Computed values

Within SCAN+rVV10, the SrPdSi (001) surface (P213, cubic) (film 9.7 angstroms in thickness) is found to have a density of states within about 0.2 eV of the Fermi energy of 0.560 states/eV per atom.
the K2Na2HgAs2 (11-20) surface (R-3m, rhombohedral) (film 8.0 angstroms in thickness) was studied in GGA-PBEsol, where its ionization potential (IP) equals 3.1 eV.